First-principles data

Within rev-vdW-DF2, Al/Ru-terminated RuAl(110) with adsorbed AlH(CH3)Cl is found to have a zero-point energy change on adsorption (ΔZPE) of 0.02 eV, a net charge of the adsorbed species by Bader analysis of 0.20 e, a ΔΦ upon adsorption (1 adsorbate per 1.01 nm²) of 0.00 eV and an upper end of the adsorbate's harmonic vibrational spectrum of 3013 1/cm.